Relaxed structures from a DFT study of a Si vacancy near the interface of Hf0.5Zr0.5O2/SiO2 on Si(001)

They can include metastable forms and reference structures, such as a clean host or a free molecule. Learned potentials proposed many of the starting structures, and made any amorphous part.

A periodic cell (H4Hf17O130Si121Zr16, charge -2), relaxed in r2SCAN:
288
Lattice="10.8885 0 0 0 10.8885 0 1.0861 -0.355 38.0228" pbc="T T T"
O 2.845 2.693 0.112
O 8.312 8.074 0.173
Si 4.022 3.819 0.294
Si 9.451 9.234 0.273
Si 1.585 1.696 0.413
Si 1.995 7.015 0.389
Si 4.096 9.349 0.434
Si 7.195 6.936 0.501
Si 7.496 1.76 0.576
Si 9.168 3.534 0.609
Si 2.813 0.012 1.619
Si 0.228 8.107 1.551
Si 5.657 2.735 1.656
Si 3.011 5.42 1.729
Si 8.463 10.865 1.722
Si 8.296 5.342 1.797
Si 5.623 8.149 1.753
Si 0.091 2.718 1.853
Si 4.256 1.334 2.988
Si 9.77 6.748 3.007
Si 1.518 9.487 3.009
Si 1.544 4.109 3.082
Si 4.332 6.754 3.14
Si 7.02 9.526 3.062
Si 9.77 1.249 3.2
Si 6.916 4.054 3.161
Si 5.61 -0.024 4.399
Si 2.911 2.69 4.392
Si 2.897 8.138 4.399
Si 8.387 8.115 4.385
Si 8.329 2.653 4.454
Si 0.192 5.438 4.454
Si 5.635 5.41 4.542
Si 0.238 10.787 4.505
Si 1.586 1.321 5.804
Si 6.965 1.304 5.804
Si 4.242 4.026 5.816
Si 9.705 4.041 5.793
Si 1.552 6.789 5.797
Si 7.04 6.78 5.82
Si 9.719 9.444 5.812
Si 4.267 9.488 5.783
Si 11.075 2.674 7.145
Si 2.898 5.414 7.147
Si 8.335 10.811 7.141
Si 2.928 -0.037 7.179
Si 5.615 2.668 7.164
Si 8.366 5.398 7.193
Si 5.639 8.126 7.157
Si 11.075 8.1 7.181
Si 9.685 1.303 8.489
Si 6.962 4.032 8.528
Si 1.549 4.056 8.497
Si 4.27 6.75 8.524
Si 1.549 9.468 8.524
Si 7.004 9.458 8.542
Si 4.289 1.313 8.555
Si 9.728 6.757 8.569
Si 11.019 -0.089 9.844
Si 5.678 -0.046 9.892
Si 8.318 2.648 9.863
Si 2.924 2.727 9.861
Si 5.591 5.373 9.91
Si 11.104 5.392 9.892
Si 2.929 8.124 9.897
Si 8.329 8.078 9.945
Si 1.539 1.295 11.088
Si 9.687 4.036 11.169
Si 4.349 9.458 11.247
Si 6.947 1.346 11.297
Si 4.289 3.996 11.335
Si 7.003 6.639 11.302
Si 1.565 6.774 11.274
Si 9.665 9.493 11.303
Si 2.953 0.035 12.439
Si 11.017 2.579 12.419
Si 11.057 8.124 12.627
Si 8.302 -0.006 12.693
Si 5.786 2.802 12.729
Si 8.295 5.189 12.662
Si 2.92 5.429 12.667
Si 5.703 8.079 12.659
Si 1.367 4.015 13.751
Si 1.589 9.6 13.77
Si 4.27 1.361 13.879
Si 9.625 6.75 13.893
Si 9.575 1.513 13.98
Si 4.341 6.755 14.093
Si 6.983 9.502 14.13
Si 8.46 3.549 15.039
Si 10.51 4.944 15.028
Si 2.581 2.535 15.055
Si 0.452 0.266 15.179
Si 3.266 8.716 15.2
Si 5.042 10.407 15.188
O 7.038 4.428 15.329
Si 8.231 7.898 15.449
Si 6.029 5.697 15.493
O 1.539 1.405 15.638
O 6.97 6.96 15.89
H 11.25 5.333 16.246
O 8.294 2.594 16.441
O 3.048 3.36 16.402
H 5.321 -0.096 16.607
O 11.186 10.296 16.596
O 2.487 8.665 16.694
O 5.142 5.432 16.839
O 8.958 8.154 16.934
Si 1.293 9.4 17.524
Si 7.957 2.832 17.988
Si 2.622 3.407 17.952
O 10.031 5.985 18.083
O 6.529 3.588 18.158
O 1.124 4.043 18.156
Si 5.335 4.672 18.226
Si 9.797 7.584 18.195
O 11.241 8.303 18.265
O 2.682 1.912 18.546
O 9.311 3.542 18.608
O 3.85 4.188 18.698
Si 10.57 4.584 18.702
O 1.993 10.274 18.708
O 7.657 1.48 18.834
O 5.889 5.672 19.386
Si 2.082 0.785 19.504
O 9 7.839 19.635
O 0.579 1.296 19.889
O 6.693 10.152 19.953
Si 7.575 0.627 20.193
O 10.82 4.861 20.277
O 9.139 0.285 20.53
O 2.947 0.645 20.868
Si 6.394 5.261 20.862
Si 10.423 1.073 21.07
O 7.854 4.632 21.119
Si 9.222 8.072 21.223
Hf 6.038 8.864 21.268
O 5.331 4.197 21.515
O 7.055 1.333 21.557
O 6.39 6.734 21.573
O 10.417 9.016 21.581
O 3.313 5.807 21.716
Zr 9.759 4.533 21.833
O 10.082 2.466 21.906
O 4.196 8.291 21.951
O 7.882 8.664 22.044
O 9.363 6.678 22.104
O 2.863 3.207 22.196
Si 3.925 4.406 22.243
O 1.595 7.729 22.182
O 11.1 0.343 22.36
Si 3.064 7.231 22.418
O 5.477 10.314 22.55
Hf 3.152 1.099 22.769
Zr 0.726 9.275 23.137
O 11.334 4.862 23.19
O 2.619 10.025 23.29
Zr 7.618 6.702 23.372
Hf 6.619 0.933 23.468
O 4.917 1.98 23.549
O 1.625 1.872 23.782
O 3.876 4.62 23.909
O 6.493 5.065 23.869
Hf 10.467 1.599 23.962
O 8.442 2.026 23.984
O 8.891 4.934 23.975
O 3.376 7.236 24.09
O 5.914 7.663 24.136
Zr 4.486 9.258 24.137
Hf 1.874 3.879 24.217
O 11.516 7.882 24.715
O 10.65 -0.207 24.778
Zr 10.463 6.077 24.786
O 8.765 7.522 24.846
O 6.298 10.228 24.864
Hf 5.068 5.977 25.038
O 3.751 0.37 25.092
Zr 7.542 3.662 25.06
O 11.005 3.126 25.295
O 6.603 1.741 25.521
O 1.423 5.523 25.52
Zr 4.555 2.25 25.725
O 2.716 3.067 25.961
O 5.616 4.078 25.997
Hf 2.187 7.369 26.061
O 3.746 8.811 26.068
O 6.738 6.321 26.375
O 3.797 6.089 26.571
O 8.653 9.791 26.577
O 9.81 6.036 26.668
Zr 6.842 -0.197 26.757
Hf 8.326 7.632 26.841
Hf 10.558 10.479 26.824
O 1.483 0.827 26.911
O 1.295 9.162 26.924
Zr 3.065 10.522 26.949
O 8.025 3.785 26.967
O 9.956 1.507 27.099
Hf 0.945 2.763 27.191
O 4.768 0.928 27.381
O 6.534 8.851 27.606
Zr 6.516 4.959 27.945
O 1.914 6.914 28.103
O 9.976 7.961 28.113
O 7.314 1.174 28.21
O 10.411 3.957 28.261
Hf 8.901 2.538 28.448
O 2.247 3.803 28.389
O 4.906 3.723 28.53
Zr 3.381 5.504 28.558
O 8.044 6.207 28.617
Hf 9.973 5.893 28.821
O 5.229 6.453 28.916
O 2.796 9.735 28.949
O 10.63 10.371 28.923
Zr 0.843 8.544 29.05
Zr 5.624 1.909 29.235
O 0.917 1.899 29.424
Hf 5.788 8.377 29.441
O 7.308 3.488 29.464
O 5.434 10.51 29.719
O 3.736 1.526 29.928
O 11.09 6.952 30.199
O 9.261 1.897 30.344
Hf 2.365 2.984 30.264
O 7.391 8.224 30.44
O 2.913 5.124 30.451
Hf 3.63 10.393 30.587
Zr 10.897 0.514 30.657
O 9.553 4.694 30.805
O 4.437 8.503 30.968
O 0.908 9.384 30.976
O 5.846 2.532 31.315
Zr 7.923 3.265 31.479
O 1.987 0.88 31.667
O 1.051 3.698 31.717
Si 10.58 4.52 32.03
Si 7.717 8.429 32.007
O 3.501 3.377 32.142
O 7.081 4.977 32.142
Hf 11.17 7.882 32.223
O 2.4 7.235 32.332
O 9.178 7.87 32.272
O 9.888 0.135 32.378
O 7.473 9.98 32.368
Zr 2.518 5.192 32.549
Si 4.839 2.614 32.594
O 7.797 1.724 32.715
O 11.226 5.83 32.707
O 6.515 7.625 32.844
O 3.219 9.853 32.771
Si 8.408 0.266 33.007
O 4.283 1.124 32.966
O 4.741 5.973 33.029
Hf 4.063 7.974 33.029
Si 2.765 0.493 33.064
O 9.767 3.606 33.139
Si 6.388 5.973 33.175
O 5.438 3.335 33.929
O 11.189 8.732 34.015
O 1.929 0.788 34.376
O 2.449 5.222 34.507
O 8.246 0.068 34.623
O 7.193 5.849 34.584
Si 9.986 3.442 34.803
O 3.42 7.637 34.89
O 11.513 2.887 35.133
O 8.791 2.507 35.318
O 9.259 7.466 35.316
O 3.483 2.546 35.393
O 9.639 4.915 35.356
Si 10.752 8.147 35.449
Si 1.956 1.954 35.519
Si 5.11 2.807 35.46
Si 2.452 6.477 35.533
Si 7.808 1.246 35.643
O 6.197 1.578 35.589
Si 8.488 6.062 35.561
O 11.827 6.991 35.799
O 5.432 3.802 36.706
O 10.8 9.219 36.693
O 1.862 1.253 36.972
O 2.869 5.888 36.984
O 8.157 0.777 37.132
O 7.86 5.982 37.051
H 5.831 9.562 37.24
H 10.725 3.583 37.289
O 4.101 7.861 37.966

A periodic cell (H4Hf17O130Si121Zr16, charge -1, net moment 1 μB), relaxed in r2SCAN:
288
Lattice="10.8885 0 0 0 10.8885 0 1.0861 -0.355 38.0228" pbc="T T T"
O 2.789 2.683 0.134
O 8.253 8.065 0.194
Si 3.97 3.803 0.308
Si 9.399 9.219 0.285
Si 1.527 1.686 0.421
Si 1.94 7.002 0.395
Si 7.138 6.924 0.509
Si 4.033 9.345 0.461
Si 7.441 1.747 0.587
Si 9.103 3.528 0.634
Si 2.743 0.003 1.646
Si 0.167 8.085 1.569
Si 5.595 2.713 1.675
Si 2.95 5.405 1.741
Si 8.404 10.85 1.735
Si 8.22 5.331 1.828
Si 5.561 8.134 1.768
Si 10.916 2.702 1.867
Si 4.187 1.323 3.014
Si 9.701 6.737 3.031
Si 1.447 9.473 3.033
Si 1.479 4.097 3.096
Si 6.956 9.514 3.077
Si 9.703 1.236 3.219
Si 6.835 4.038 3.191
Si 4.262 6.743 3.158
Si 5.543 -0.039 4.419
Si 2.838 2.679 4.418
Si 2.825 8.123 4.424
Si 8.316 8.105 4.41
Si 8.261 2.64 4.474
Si 11.012 5.42 4.473
Si 0.163 10.771 4.532
Si 5.544 5.393 4.575
Si 1.512 1.309 5.83
Si 6.891 1.297 5.825
Si 9.638 4.025 5.818
Si 1.472 6.775 5.824
Si 6.967 6.76 5.837
Si 9.642 9.434 5.848
Si 4.199 9.474 5.804
Si 4.139 4.02 5.864
Si 2.86 -0.049 7.199
Si 5.542 2.666 7.184
Si 10.998 2.658 7.183
Si 2.776 5.398 7.213
Si 8.296 5.382 7.214
Si 5.564 8.099 7.174
Si 10.994 8.078 7.216
Si 8.26 10.812 7.173
Si 9.608 1.302 8.538
Si 4.189 6.731 8.548
Si 6.928 9.441 8.548
Si 1.478 9.452 8.537
Si 4.219 1.312 8.567
Si 1.408 4.044 8.591
Si 6.896 4.023 8.554
Si 9.646 6.728 8.614
Si 5.604 -0.068 9.887
Si 8.222 2.638 9.92
Si 2.866 2.732 9.885
Si 5.524 5.364 9.931
Si 2.844 8.104 9.914
Si 10.955 10.782 9.863
Si 10.915 5.348 10.039
Si 8.269 8.09 9.958
Si 1.467 1.301 11.08
Si 4.244 9.485 11.237
Si 6.872 1.294 11.309
Si 1.493 6.735 11.293
Si 6.859 6.737 11.304
Si 9.623 9.464 11.337
Si 4.269 3.963 11.362
Si 9.421 4.011 11.411
Si 2.88 0.049 12.438
Si 10.967 2.572 12.432
Si 8.252 -0.042 12.708
Si 5.767 2.752 12.747
Si 2.908 5.428 12.662
Si 11.031 8.098 12.664
Si 5.587 8.162 12.682
Si 8.075 5.468 12.867
Si 1.403 3.97 13.715
Si 1.63 9.525 13.781
Si 4.255 1.324 13.866
Si 9.766 1.249 13.981
Si 9.647 6.777 14.048
Si 4.219 6.843 14.119
O 7.055 5.154 14.192
Si 6.954 9.502 14.175
Si 2.586 2.481 15.035
Si 10.633 4.896 15.046
Si 9.011 3.126 15.077
Si 0.566 0.134 15.191
Si 3.264 8.725 15.242
Si 5.022 10.415 15.224
Si 6.041 5.891 15.25
Si 8.225 7.954 15.558
O 1.581 1.335 15.651
O 6.938 7.034 15.997
O 3.027 3.363 16.342
H 0.466 5.297 16.265
O 8.139 2.727 16.422
O 5.574 4.986 16.526
H 5.286 -0.046 16.632
O 11.201 10.237 16.62
O 2.492 8.618 16.732
O 8.964 8.214 17.024
Si 1.326 9.388 17.57
Si 2.681 3.468 17.905
Si 8.017 2.807 18.026
Si 5.487 4.624 18.087
O 10.071 6.012 18.066
O 1.198 4.113 18.156
Si 9.828 7.605 18.253
O 6.577 3.463 18.368
O 11.273 8.324 18.353
O 9.402 3.532 18.525
O 3.943 4.315 18.504
O 2.765 2.003 18.569
Si 10.625 4.613 18.688
O 2.061 10.335 18.666
O 7.838 1.393 18.786
O 5.995 5.717 19.2
Si 2.142 0.841 19.478
O 9.029 7.833 19.682
O 0.626 1.327 19.852
O 6.762 10.135 19.929
Si 7.659 0.595 20.18
O 10.831 4.871 20.266
O 9.214 0.256 20.56
Si 6.426 5.298 20.718
O 3.005 0.66 20.833
O 7.879 4.659 21.03
Si 10.493 1.081 21.054
Hf 6.06 8.868 21.244
Si 9.237 8.08 21.266
O 5.332 4.263 21.376
O 7.105 1.327 21.518
O 6.411 6.75 21.469
O 10.404 9.044 21.647
O 3.3 5.832 21.668
Zr 9.759 4.531 21.817
O 10.114 2.469 21.881
O 4.218 8.302 21.927
O 2.902 3.217 22.128
O 9.387 6.675 22.12
O 7.883 8.658 22.066
Si 3.947 4.434 22.165
O 1.613 7.767 22.157
O 11.215 0.375 22.33
Si 3.076 7.25 22.389
O 5.499 10.326 22.528
Hf 3.172 1.124 22.731
Zr 0.765 9.302 23.146
O 11.347 4.862 23.164
Zr 7.612 6.691 23.339
O 2.67 10.046 23.278
Hf 6.641 0.937 23.437
O 4.932 1.978 23.529
O 1.668 1.911 23.765
O 3.902 4.639 23.837
O 6.501 5.055 23.83
Hf 10.505 1.623 23.938
O 8.901 4.92 23.942
O 8.469 2.026 23.96
O 3.385 7.246 24.063
O 5.92 7.653 24.096
Zr 4.51 9.266 24.115
Hf 1.908 3.91 24.19
O 11.525 7.893 24.703
O 10.682 -0.182 24.753
Zr 10.469 6.085 24.752
O 8.759 7.503 24.819
O 6.314 10.232 24.842
Zr 7.559 3.661 25.04
Hf 5.073 5.97 25.006
O 3.767 0.381 25.109
O 11.029 3.132 25.275
O 6.622 1.74 25.496
O 1.433 5.533 25.491
Zr 4.577 2.245 25.728
O 2.75 3.086 25.931
O 5.627 4.074 25.955
Hf 2.2 7.372 26.044
O 3.757 8.818 26.046
O 6.743 6.318 26.349
O 3.806 6.083 26.543
O 8.681 9.784 26.544
O 9.821 6.036 26.639
Zr 6.887 -0.198 26.733
Hf 8.34 7.619 26.818
Hf 10.581 10.49 26.808
O 1.508 0.835 26.895
O 1.313 9.168 26.91
Zr 3.077 10.516 26.949
O 8.029 3.782 26.951
O 9.971 1.512 27.085
Hf 0.959 2.77 27.172
O 4.764 0.942 27.376
O 6.547 8.866 27.59
Zr 6.524 4.961 27.923
O 1.93 6.917 28.085
O 9.987 7.951 28.097
O 7.318 1.175 28.19
O 10.421 3.959 28.244
Hf 8.912 2.539 28.44
O 2.262 3.796 28.371
O 4.926 3.704 28.483
Zr 3.386 5.504 28.542
O 8.051 6.205 28.592
Hf 9.981 5.892 28.809
O 5.235 6.453 28.894
O 2.807 9.739 28.945
O 10.64 10.37 28.9
Zr 0.847 8.543 29.042
Zr 5.633 1.91 29.239
O 0.915 1.9 29.41
Hf 5.788 8.382 29.427
O 7.314 3.485 29.454
O 5.44 10.52 29.711
O 3.742 1.534 29.925
O 11.098 6.948 30.185
O 9.261 1.893 30.331
Hf 2.36 2.984 30.257
O 2.92 5.119 30.432
O 7.384 8.218 30.43
Zr 10.894 0.512 30.647
Hf 3.64 10.4 30.587
O 9.551 4.694 30.794
O 4.445 8.51 30.961
O 0.895 9.383 30.965
O 5.841 2.539 31.313
Zr 7.922 3.268 31.475
O 1.98 0.882 31.655
O 1.047 3.705 31.706
Si 10.575 4.525 32.023
Si 7.711 8.424 31.999
O 3.493 3.379 32.135
O 7.074 4.973 32.141
Hf 11.161 7.886 32.223
O 2.395 7.239 32.321
O 9.172 7.862 32.258
O 9.885 0.133 32.368
O 7.471 9.976 32.358
Zr 2.515 5.197 32.541
Si 4.83 2.617 32.592
O 7.794 1.721 32.702
O 11.221 5.835 32.699
O 6.51 7.622 32.837
O 3.208 9.855 32.762
Si 8.404 0.263 32.999
O 4.272 1.125 32.956
O 4.73 5.974 33.019
Hf 4.055 7.976 33.028
Si 2.752 0.494 33.057
O 9.759 3.611 33.132
Si 6.377 5.97 33.171
O 5.415 3.335 33.935
O 11.163 8.729 34.018
O 1.91 0.788 34.367
O 2.437 5.221 34.498
O 8.235 0.068 34.616
O 7.17 5.843 34.586
Si 9.967 3.441 34.799
O 3.407 7.632 34.886
O 11.491 2.886 35.139
O 8.77 2.505 35.31
O 9.234 7.458 35.323
O 3.46 2.534 35.4
O 9.617 4.911 35.358
Si 1.931 1.947 35.519
Si 5.086 2.798 35.463
Si 2.434 6.474 35.528
Si 10.726 8.139 35.452
Si 7.789 1.244 35.636
O 6.177 1.573 35.583
Si 8.462 6.054 35.565
O 11.809 6.987 35.793
O 5.397 3.78 36.725
O 10.764 9.198 36.709
O 1.824 1.243 36.972
O 2.839 5.882 36.984
O 8.127 0.779 37.131
O 7.829 5.967 37.054
H 10.656 3.585 37.315
H 5.77 9.567 37.273
O 4.035 7.861 37.99

A periodic cell (H4Hf17O130Si121Zr16, charge -1, net moment 1 μB), relaxed in r2SCAN:
288
Lattice="10.8885 0 0 0 10.8885 0 1.0861 -0.355 38.0228" pbc="T T T"
O 2.834 2.715 0.113
O 8.298 8.098 0.17
Si 4.012 3.84 0.286
Si 9.441 9.255 0.263
Si 1.575 1.716 0.408
Si 1.985 7.034 0.382
Si 4.084 9.37 0.416
Si 7.184 6.956 0.49
Si 7.489 1.781 0.569
Si 9.159 3.557 0.596
Si 0.217 8.129 1.54
Si 2.804 0.034 1.607
Si 5.649 2.76 1.647
Si 8.457 0 1.713
Si 3.004 5.442 1.721
Si 5.612 8.173 1.737
Si 0.08 2.742 1.843
Si 8.286 5.365 1.785
Si 4.245 1.36 2.972
Si 9.757 6.773 2.992
Si 1.506 9.513 2.994
Si 7.008 9.551 3.045
Si 1.532 4.135 3.069
Si 6.904 4.084 3.149
Si 4.321 6.782 3.127
Si 9.759 1.276 3.189
Si 5.599 0.004 4.38
Si 2.9 2.715 4.374
Si 8.319 2.685 4.436
Si 0.179 5.465 4.436
Si 8.375 8.141 4.367
Si 2.885 8.166 4.381
Si 5.622 5.44 4.531
Si 0.228 10.814 4.49
Si 1.578 1.347 5.787
Si 6.949 1.34 5.778
Si 4.224 4.055 5.799
Si 9.696 4.069 5.778
Si 1.534 6.82 5.773
Si 7.029 6.811 5.805
Si 4.253 9.52 5.761
Si 9.706 9.471 5.791
Si 8.325 -0.035 7.106
Si 5.599 2.697 7.142
Si 11.07 2.702 7.127
Si 2.874 5.445 7.123
Si 5.626 8.165 7.134
Si 2.916 -0.011 7.163
Si 8.356 5.427 7.175
Si 11.063 8.131 7.161
Si 4.274 1.343 8.536
Si 9.684 1.326 8.464
Si 1.533 4.087 8.484
Si 6.949 4.058 8.501
Si 4.243 6.791 8.484
Si 9.719 6.787 8.546
Si 1.536 9.496 8.508
Si 6.99 9.516 8.503
Si 11.014 -0.06 9.833
Si 8.313 2.67 9.826
Si 2.908 2.751 9.843
Si 5.657 -0.017 9.878
Si 5.568 5.419 9.852
Si 11.083 5.419 9.883
Si 2.914 8.153 9.88
Si 8.328 8.15 9.884
Si 1.519 1.332 11.085
Si 9.65 4.06 11.152
Si 6.956 6.75 11.191
Si 4.324 9.493 11.238
Si 6.968 1.356 11.268
Si 4.266 4.059 11.288
Si 1.555 6.794 11.256
Si 9.662 9.517 11.29
Si 2.943 0.073 12.435
Si 10.991 2.616 12.414
Si 8.189 5.286 12.511
Si 5.771 2.836 12.636
Si 5.682 8.107 12.641
Si 11.038 8.123 12.609
Si 8.288 -0.008 12.695
Si 2.911 5.457 12.661
Si 1.378 4.019 13.747
Si 1.595 9.591 13.758
Si 4.294 1.388 13.886
Si 9.578 6.717 13.851
Si 9.587 1.493 13.973
Si 4.377 6.733 14.085
Si 6.98 9.484 14.135
Si 10.507 4.933 15.004
Si 2.588 2.541 15.057
Si 0.469 0.25 15.177
Si 8.556 3.427 15.182
Si 3.28 8.707 15.194
Si 5.051 10.411 15.185
O 7.135 4.322 15.267
Si 6.098 5.595 15.445
Si 8.238 7.862 15.446
O 1.556 1.394 15.617
O 7.02 6.862 15.868
H 11.174 5.374 16.242
O 3.033 3.362 16.407
H 5.324 -0.089 16.603
O 8.38 2.518 16.56
O 11.193 10.291 16.592
O 2.489 8.656 16.678
O 5.21 5.308 16.782
O 8.966 8.122 16.926
Si 1.301 9.391 17.521
Si 2.627 3.406 17.964
Si 8 2.803 18.095
O 10.042 5.974 18.106
O 6.564 3.547 18.187
O 1.137 4.057 18.169
Si 5.368 4.633 18.219
Si 9.802 7.574 18.204
O 11.246 8.296 18.256
O 2.674 1.912 18.557
O 9.34 3.542 18.692
O 3.875 4.177 18.686
O 2.01 10.268 18.692
Si 10.598 4.593 18.755
O 7.688 1.451 18.908
O 5.915 5.655 19.361
Si 2.081 0.771 19.508
O 9.009 7.845 19.639
O 0.568 1.26 19.886
O 6.69 10.13 19.984
Si 7.583 0.587 20.256
O 10.864 4.882 20.319
O 9.145 0.24 20.59
O 2.946 0.627 20.869
Si 6.401 5.251 20.851
Si 10.434 1.047 21.09
O 7.859 4.617 21.113
Si 9.225 8.063 21.233
Hf 6.032 8.845 21.301
O 5.331 4.191 21.498
O 7.057 1.31 21.602
O 6.391 6.721 21.562
O 10.419 9.002 21.603
O 3.309 5.793 21.713
Zr 9.761 4.515 21.847
O 10.091 2.447 21.913
O 4.188 8.276 21.954
O 9.36 6.66 22.1
O 7.884 8.648 22.06
O 2.872 3.186 22.191
Si 3.927 4.393 22.236
O 1.591 7.712 22.198
O 11.135 0.332 22.373
Si 3.061 7.214 22.424
O 5.46 10.307 22.579
Hf 3.153 1.083 22.771
O 11.339 4.842 23.201
Zr 0.73 9.259 23.156
O 2.627 10.009 23.308
Zr 7.624 6.688 23.375
Hf 6.613 0.912 23.508
O 4.907 1.963 23.58
O 1.638 1.861 23.795
O 3.879 4.61 23.901
O 6.5 5.051 23.865
Hf 10.476 1.586 23.976
O 8.449 2.008 24.002
O 8.898 4.917 23.971
O 3.378 7.22 24.097
O 5.914 7.649 24.127
Hf 1.883 3.866 24.226
Zr 4.482 9.239 24.154
O 11.518 7.862 24.731
O 10.652 -0.222 24.785
Zr 10.468 6.058 24.797
O 8.769 7.501 24.85
O 6.293 10.205 24.89
Hf 5.07 5.959 25.034
O 3.749 0.353 25.123
Zr 7.551 3.649 25.063
O 11.014 3.109 25.305
O 6.608 1.723 25.542
O 1.429 5.503 25.531
Zr 4.565 2.236 25.756
O 2.73 3.049 25.967
O 5.62 4.057 25.982
Hf 2.192 7.348 26.072
O 3.746 8.794 26.083
O 6.741 6.301 26.372
O 3.805 6.068 26.573
O 8.658 9.771 26.583
O 9.809 6.014 26.674
Zr 6.859 -0.219 26.778
Hf 8.33 7.609 26.848
Hf 10.562 10.464 26.835
O 1.486 0.809 26.914
O 1.299 9.146 26.933
O 8.026 3.769 26.971
Zr 3.059 10.499 26.968
O 9.956 1.49 27.107
Hf 0.948 2.746 27.206
O 4.75 0.918 27.395
O 6.534 8.833 27.612
Zr 6.519 4.945 27.946
O 1.925 6.899 28.111
O 9.98 7.94 28.117
O 7.309 1.158 28.223
O 10.413 3.941 28.268
O 2.254 3.783 28.395
Hf 8.903 2.523 28.457
O 4.917 3.683 28.5
Zr 3.38 5.486 28.564
O 8.042 6.194 28.618
Hf 9.972 5.875 28.833
O 5.233 6.427 28.922
O 10.628 10.354 28.928
O 2.795 9.724 28.96
Zr 0.843 8.528 29.06
Zr 5.627 1.897 29.257
O 0.916 1.882 29.422
Hf 5.787 8.357 29.45
O 7.309 3.477 29.47
O 5.434 10.495 29.72
O 3.74 1.515 29.944
O 11.094 6.935 30.203
Hf 2.359 2.967 30.277
O 9.263 1.888 30.351
O 7.391 8.211 30.444
O 2.924 5.101 30.455
Hf 3.635 10.381 30.598
Zr 10.894 0.5 30.666
O 9.55 4.69 30.803
O 4.436 8.49 30.971
O 0.902 9.372 30.981
O 5.84 2.529 31.32
Zr 7.922 3.26 31.488
O 1.981 0.872 31.671
O 1.044 3.692 31.717
Si 10.575 4.516 32.031
Si 7.715 8.418 32.012
O 7.075 4.971 32.14
O 3.49 3.362 32.155
Hf 11.167 7.873 32.231
O 2.398 7.225 32.333
O 9.175 7.858 32.276
O 9.883 0.126 32.383
O 7.47 9.969 32.371
Si 4.832 2.605 32.6
Zr 2.515 5.184 32.556
O 7.789 1.714 32.715
O 11.223 5.822 32.713
O 6.508 7.617 32.844
O 3.215 9.845 32.771
Si 8.401 0.257 33.011
O 4.282 1.112 32.968
O 4.734 5.963 33.033
Hf 4.06 7.964 33.035
Si 2.761 0.484 33.068
O 9.754 3.603 33.134
Si 6.381 5.964 33.175
O 5.435 3.331 33.929
O 11.189 8.733 34.014
O 1.925 0.784 34.379
O 2.439 5.22 34.512
O 8.236 0.065 34.627
O 7.189 5.842 34.583
Si 9.976 3.442 34.8
O 3.413 7.634 34.893
O 11.503 2.887 35.127
O 8.78 2.509 35.316
O 9.254 7.469 35.312
O 3.475 2.549 35.391
O 9.634 4.916 35.353
Si 10.745 8.151 35.447
Si 1.948 1.957 35.514
Si 5.102 2.81 35.46
Si 2.442 6.478 35.535
Si 7.797 1.248 35.642
O 6.186 1.581 35.596
Si 8.484 6.064 35.555
O 11.819 6.996 35.805
O 5.424 3.814 36.699
O 10.792 9.231 36.684
O 1.852 1.264 36.971
O 2.861 5.893 36.988
O 7.855 5.991 37.046
O 8.148 0.785 37.134
H 5.817 9.583 37.223
H 10.721 3.609 37.28
O 4.086 7.881 37.957
